Crystal	Symmetry	Method	Remark	Theoretical energy gap [eV]
Te5 Tm2	Cmcm, No. 63	r²SCAN+rVV10	4f levels left out	0.00